DFT (r2SCAN) run on ZB gallium monoarsenide, H in an interstitial position (Hᵢ) finished: d_NN(H–As) at q = +1 = 1.54 Å, d_NN(H–Ga) at q = -1 = 1.66 Å